Calculated properties

Q: What does r2SCAN give for TaNbVRu (P4mm, tetragonal)?
A: The Nb–V nearest-neighbor distance is 2.71 Å, the Ta–V nearest-neighbor distance is 2.72 Å and the Ta–Ru nearest-neighbor distance is 2.73 Å.

Task: estimate the r2SCAN result for Y<sub>2</sub>Al<sub>3</sub> (Fdd2, orthorhombic).
Answer: Y 4d electron count per atom (filled states) 2.1, centre of gravity of the occupied Y 4d states with respect to the Fermi energy -1.65 eV, Al 3p electron count per atom (filled states) 2.3 and centre of gravity of the occupied Al 3p states with respect to the Fermi energy -2.55 eV

Q: What does r2SCAN give for BaBi<sub>2</sub>O<sub>6</sub> (P-31m, trigonal)?
A: The electron mass m* in the basal (ab) plane is 0.44 m₀ and the m<sub>e</sub>*[001] is 0.65 m₀.

Q: What does r²SCAN+rVV10 give for Rb<sub>3</sub>Sr<sub>2</sub>NpS<sub>6</sub> (C2/m, monoclinic)?
A: The net spin moment is 0.00 Bohr magnetons per atom.

Q: What does r²SCAN+rVV10 shifted to the HSE06 gap give for C<sub>8</sub>H<sub>6</sub>CrO<sub>3</sub> (P2<sub>1</sub>/c, monoclinic)?
A: The RI (long-wavelength limit) is 1.86, the high-frequency dielectric constant is 3.48, the 589 nm refractive index is 1.91, the static electronic birefringence is 0.058, the birefringence Δn at 589 nm is 0.069 and the Abbe number is 25.

Task: estimate the r2SCAN result for Sr<sub>2</sub>Pt<sub>3</sub>Zn<sub>4</sub>Ga (P-4m2, tetragonal).
Answer: volume per atom 19.6 Å³ per atom

Q: What does r2SCAN give for SrY3Zn4 (P4/mmm)?
A: The ρλ product along the least favorable axis is 18.7 ×10⁻¹⁶ Ω m².

Q: What does r²SCAN+U give for KBa<sub>2</sub>Ni<sub>2</sub>F<sub>9</sub> (R3m, rhombohedral)?
A: The electron DOS mass m<sub>de</sub> is 12 m₀, the conduction band effective density of states N<sub>c</sub> at room temperature is 1.1e+21 cm⁻³, the energy difference from the first conduction band to the next with the same spin is 0.05 eV, the absolute energy difference between the majority- and minority-spin conduction band edges is 0.03 eV, the m<sub>h</sub>* (DOS) is 28 m₀ and the valence band effective density of states N<sub>v</sub> at room temperature is 3.7e+21 cm⁻³.

Q: What does HSE06 give for Ba<sub>2</sub>CuPoO<sub>6</sub> (Fm-3m, cubic)?
A: The largest unsigned sphere-projected magnetic moment among copper sites is 0.81 μ_B.

Task: estimate the r2SCAN result for Ti<sub>8</sub>Rh<sub>3</sub>Pd (P4/mmm, tetragonal).
Answer: C<sub>abs</sub>/V of a small sphere in water (400–700 nm) 13 μm²/μm³ and C<sub>abs</sub>/V of a small sphere in water (700–1350 nm) 3.9 μm²/μm³

Q: What does r2SCAN give for ScHf2B6 (P6/mmm)?
A: The Sc 3d electron count per atom (filled states) is 1.9, the centre of gravity of the occupied Sc 3d states with respect to the Fermi energy is -2.78 eV, the Hf 5d electron count per atom (filled states) is 3.0, the centre of gravity of the occupied Hf 5d states with respect to the Fermi energy is -3.48 eV, the B 2p electron count per atom (filled states) is 2.5 and the centre of gravity of the occupied B 2p states with respect to the Fermi energy is -4.29 eV.

Task: estimate the r2SCAN result for LaYCu<sub>2</sub>GeSi (P3m1, trigonal).
Answer: ρλ product along the least favorable axis 60.4 ×10⁻¹⁶ Ω m²

Task: estimate the r2SCAN result for CaPd2Si3 (C2/m).
Answer: average net Bader charge per Ca atom 1.40 e, average net Bader charge per Pd atom -0.91 e and average net Bader charge per Si atom 0.14 e

Task: estimate the r²SCAN+U result for Ba2CeReO6 (C2/m, No. 12).
Answer: barium electric field gradient (V<sub>zz</sub>) -1.29 ×10²¹ V/m², electric field gradient asymmetry η at the barium nucleus 0.61, Ba quadrupolar coupling magnitude 7.38 MHz, highest nuclear quadrupole resonance frequency of barium 3.91 MHz, rhenium electric field gradient (V<sub>zz</sub>) 0.50 ×10²¹ V/m² and electric field gradient asymmetry η at the rhenium nucleus 0.33

Task: estimate the r²SCAN+U result for MnFe<sub>5</sub>(PO<sub>4</sub>)<sub>6</sub> (P1, triclinic).
Answer: Mn 3d electron count per atom (filled states) 4.9, VBM-referenced center of mass of the occupied Mn 3d partial DOS -3.66 eV, Fe 3d electron count per atom (filled states) 5.6, VBM-referenced center of mass of the occupied Fe 3d partial DOS -6.65 eV, P 3p electron count per atom (filled states) 1.0 and VBM-referenced center of mass of the occupied P 3p partial DOS -5.85 eV

Q: What does HSE06 give for AgIn<sub>2</sub>SbTe<sub>2</sub> (Cmc2<sub>1</sub>, orthorhombic)?
A: The theoretical E<sub>g</sub> (direct) is 0.56 eV, the theoretical band-gap energy (incl. SOC) is 0.35 eV and the theoretical SOC-corrected minimum direct gap is 0.38 eV.

Task: estimate the r²SCAN+U result for BaCuRuO<sub>5</sub> (C2/c, monoclinic).
Answer: Cu quadrupolar coupling magnitude 80.4 MHz, highest nuclear quadrupole resonance frequency of copper 40.2 MHz, ruthenium electric field gradient (V<sub>zz</sub>) 7.92 ×10²¹ V/m², electric field gradient asymmetry η at the ruthenium nucleus 0.39, Ru quadrupolar coupling magnitude 88.1 MHz and highest nuclear quadrupole resonance frequency of ruthenium 25.7 MHz

Q: What does r²SCAN+rVV10 give for C<sub>6</sub>H<sub>8</sub>N<sub>2</sub>O<sub>6</sub> (C2/c, monoclinic)?
A: The ΔH<sub>f</sub> is -0.64 eV atom⁻¹.

Task: estimate the r²SCAN+rVV10 result for C<sub>7</sub>H<sub>14</sub>CuN<sub>4</sub>S<sub>2</sub> (P2<sub>1</sub>, monoclinic).
Answer: J<sub>s</sub> 0.043 T

Task: estimate the r2SCAN result for CuInGa (Pmmm, orthorhombic).
Answer: avg. Bader vol. (Cu) 14.1 Å3, avg. Bader vol. (In) 21.6 Å3 and avg. Bader vol. (Ga) 18.0 Å3

Task: estimate the HSE06 result for AgSc2Se4 (Fd-3m).
Answer: theoretical E<sub>g</sub> 0.00 eV

Task: estimate the HSE06 result for GdCrON (Pca2<sub>1</sub>, orthorhombic).
Answer: theoretical E<sub>g</sub> 1.60 eV

Q: What does r2SCAN give for Sc<sub>3</sub>PtN (Pnma, orthorhombic)?
A: The R at λ = 450 nm is 33 %, the R at λ = 550 nm is 32 %, the R at λ = 633 nm is 36 % and the R at λ = 650 nm is 37 %.

Task: estimate the r2SCAN result for Ba2P6O17 (P21).
Answer: P–O nearest-neighbor distance 1.46 Å and Ba–O nearest-neighbor distance 2.63 Å